With r²SCAN, we obtain for Bi_Te (site 2 of 4) in a sheet of TaMoTe4 (1-in-24 replacement) (remark: doubtful) a workfunction of 4.91 eV.

With GGA-PBEsol, we obtain for Na_Si in quartz (silica) [P3221] (1-in-9 replacement) a theoretical maximum bandgap in the neighbourhood of the Fermi energy of 2.461 eV and a theoretical energy gap between occupied and unoccupied states of 0.997 eV. Experiment gives undoped SiO2 (quartz, P3121) a band gap of 9.0 eV (approximate).

Calculations on a neutral Rh vacancy in Hf3Rh2NiGa3 [P31m] (27-atom cell, from the pure elements) with GGA-PBEsol yield a defect formation enthalpy ΔHf of 2.58 eV.

Calculations on the (10-10) surface of Pb6Se5Te [P-3m1] (11.3 Å film) with GGA-PBEsol yield a CBM depth below vacuum of 4.16 eV.